DFT results

Ti$_{3}$N(10$\bar{1}$0) surface [R$\bar{3}$c], d$_{slab}$ = 4.4 Å by DFT-r2SCAN → electronic DOS in a window of about ±0.2 eV centered on the Fermi energy 0.833 states/eV per atom